Calculated properties

At the r2SCAN level, a (010)-oriented surface of InBiS2 (C2/m) (5.6 Å thick) shows an electron affinity of 4.5 eV.